| Crystal | Symmetry | Functional | Heat of formation [eV atom⁻¹] | lab value |
|---|---|---|---|---|
| potassium iodate (KIO3) | Pmn21 | PBEsol | -1.1 | KIO3 (P1): formation enthalpy = -508.4 kJ/mol (298 K) |